DFT results

Crystal	Space group	System	Functional	Remark	Result
PbHgZnTe3	I4mm	-	r2SCAN meta-GGA	-	near-Fermi-level density of states (DOS, window half-width ≈ 0.2 eV) 0.482 states/eV per atom
PdSc₂Si₂	C2/m, #12	-	HSE06 hybrid DFT	doubtful: the average over energy may be far from the value at the Fermi level itself, and can even change the other way	near-Fermi-level density of states (DOS, window half-width ≈ 0.2 eV) 0.539 states/eV per atom
MnWCaP₂	I4̄m2, #119	-2% uniaxial strain parallel to [100]	DFT (PBEsol)	-	near-Fermi-level density of states (DOS, window half-width ≈ 0.2 eV) 0.658 states/eV per atom; spin polarisation near the Fermi level 1.68 %; largest atomic spin magnetic moment 2.284 Bohr magnetons; energy relative to the unstrained structure 1.458 meV atom⁻¹; uniaxial stress (tension positive) -1.326 GPa
lanthanum phosphide (LaP)	Fm3̄m, #225	in the AmP lattice	r2SCAN meta-GGA	-	near-Fermi-level density of states (DOS, window half-width ≈ 0.2 eV) 0.099 states/eV per atom
Ni₆SrBa	R3̄m, #166	pressurized to 2 GPa	DFT (PBEsol)	-	near-Fermi-level density of states (DOS, window half-width ≈ 0.2 eV) 0.904 states/eV per atom
Ag₆CaSi₂	P4/mmm, #123	-	DFT-LDA	-	near-Fermi-level density of states (DOS, window half-width ≈ 0.2 eV) 0.276 states/eV per atom
NiSmSi	I4₁md, #109	-	LDA+U	-	near-Fermi-level density of states (DOS, window half-width ≈ 0.2 eV) 1.214 states/eV per atom; spin polarisation near the Fermi level 47.52 %; largest atomic spin magnetic moment 5.121 Bohr magnetons
Sn₂TaS₂Se₄	C2/m, #12	-	DFT-LDA	-	near-Fermi-level density of states (DOS, window half-width ≈ 0.2 eV) 0.223 states/eV per atom
Ta5WRu4	P4/mmm	-	r²SCAN+SOC	-	near-Fermi-level density of states (DOS, window half-width ≈ 0.2 eV) 0.936 states/eV per atom
IrPu₂	P6̄2m, #189	-	rVV10	-	near-Fermi-level density of states (DOS, window half-width ≈ 0.2 eV) 3.448 states/eV per atom; spin polarisation near the Fermi level 84.54 %; largest atomic spin magnetic moment 5.092 Bohr magnetons
Zr2Ti4GeAs2	Amm2	at 4.5 GPa	DFT (PBEsol)	-	near-Fermi-level density of states (DOS, window half-width ≈ 0.2 eV) 0.585 states/eV per atom
MoRhO₅	Amm2, #38	pressurized to 2 GPa	r2SCAN meta-GGA	-	near-Fermi-level density of states (DOS, window half-width ≈ 0.2 eV) 0.307 states/eV per atom
Ni7Hg	Fm-3m	-	TM	-	near-Fermi-level density of states (DOS, window half-width ≈ 0.2 eV) 1.244 states/eV per atom; spin polarisation near the Fermi level -72.83 %; largest atomic spin magnetic moment 0.677 Bohr magnetons
MnSmGe	P4/nmm, #129	-	r2SCAN meta-GGA	-	near-Fermi-level density of states (DOS, window half-width ≈ 0.2 eV) 1.681 states/eV per atom; spin polarisation near the Fermi level 63.87 %; largest atomic spin magnetic moment 5.459 Bohr magnetons
In₃S₄	C2/m, #12	-	HSE06 hybrid DFT	-	near-Fermi-level density of states (DOS, window half-width ≈ 0.2 eV) 0.137 states/eV per atom
BiZrSc	I4/mmm, #139	-	r2SCAN meta-GGA	-	near-Fermi-level density of states (DOS, window half-width ≈ 0.2 eV) 1.012 states/eV per atom
NiAgPd2In2	P3m1	-1% biaxial strain in the (11-20) plane	HSE06 hybrid DFT	-	near-Fermi-level density of states (DOS, window half-width ≈ 0.2 eV) 0.330 states/eV per atom; energy relative to the unstrained structure 1.690 meV atom⁻¹; average in-plane normal stress (+ tensile, − compressive) -1.990 GPa
RuCuCe₂Si₂	P4̄m2, #115	(001) biaxial strain, ε = +1.5%	DFT-LDA	-	near-Fermi-level density of states (DOS, window half-width ≈ 0.2 eV) 2.456 states/eV per atom; spin polarisation near the Fermi level 28.49 %; largest atomic spin magnetic moment 0.333 Bohr magnetons
Al₄AgCo₃	P3m1, #156	in the Co₃CuAl₄ lattice	DFT-LDA	-	near-Fermi-level density of states (DOS, window half-width ≈ 0.2 eV) 0.817 states/eV per atom; spin polarisation near the Fermi level -25.08 %; largest atomic spin magnetic moment 1.243 Bohr magnetons
Zn6LaSc	P4/mmm	-	TM	-	near-Fermi-level density of states (DOS, window half-width ≈ 0.2 eV) 0.360 states/eV per atom
Ta2Pd3Pt3	Pmmm	-	r2SCAN meta-GGA	-	near-Fermi-level density of states (DOS, window half-width ≈ 0.2 eV) 0.328 states/eV per atom
CuW₂	P6₃/mmc, #194	-	r2SCAN meta-GGA	-	near-Fermi-level density of states (DOS, window half-width ≈ 0.2 eV) 0.560 states/eV per atom
InAu₂Ag₆	Immm, #71	in the Cu₂Ag₆In lattice	r²SCAN+rVV10	-	near-Fermi-level density of states (DOS, window half-width ≈ 0.2 eV) 0.256 states/eV per atom
Fe₅V	Cmmm, #65	-	DFT (PBEsol)	doubtful	near-Fermi-level density of states (DOS, window half-width ≈ 0.2 eV) 0.716 states/eV per atom; spin polarisation near the Fermi level 12.86 %; largest atomic spin magnetic moment 2.148 Bohr magnetons
Ta4RhFe3	P4/mmm	+2.25% shear strain between [100] and [001]	HSE06 hybrid DFT	-	near-Fermi-level density of states (DOS, window half-width ≈ 0.2 eV) 0.624 states/eV per atom; spin polarisation near the Fermi level 37.50 %; largest atomic spin magnetic moment 2.695 Bohr magnetons
GaAlNb₆	Amm2, #38	-	r2SCAN meta-GGA	-	near-Fermi-level density of states (DOS, window half-width ≈ 0.2 eV) 0.532 states/eV per atom
Al₂Ni₄TiSc	P6̄m2, #187	-	r2SCAN meta-GGA	-	near-Fermi-level density of states (DOS, window half-width ≈ 0.2 eV) 0.782 states/eV per atom; Voigt–Reuss–Hill shear modulus 53.52 GPa; E_VRH 143.0 GPa; elastic stiffness coefficient c11 241.7 GPa; elastic stiffness coefficient c12 108.0 GPa; elastic stiffness coefficient c13 100.3 GPa
La₂TeS	R3̄m, #166	-	vdW-DF3-opt1	-	near-Fermi-level density of states (DOS, window half-width ≈ 0.2 eV) 0.421 states/eV per atom; mean carrier speed at the Fermi energy 3.630 10⁵ m/s
TiPt2S2Se4	P3m1	on the lattice of ZrPt2S2Se4	LDA+SOC	-	near-Fermi-level density of states (DOS, window half-width ≈ 0.2 eV) 0.352 states/eV per atom
ScCu2Co	P4/mmm	-	HSE06 hybrid DFT	-	near-Fermi-level density of states (DOS, window half-width ≈ 0.2 eV) 0.139 states/eV per atom
strontium plumbate (SrPbO₃)	Pm3̄m, #221	-	r2SCAN meta-GGA	-	near-Fermi-level density of states (DOS, window half-width ≈ 0.2 eV) 0.116 states/eV per atom
diyttrium carbide electride	-	-	DFT (PBEsol)	-	near-Fermi-level density of states (DOS, window half-width ≈ 0.2 eV) 0.931 states/eV per atom; mean carrier speed at the Fermi energy 2.296 10⁵ m/s